Calculated properties

According to LDA, the (010) surface plane of ZrTi₂N₃ (No. 71) (4.4 Å film) has a work function φ of 2.96 eV.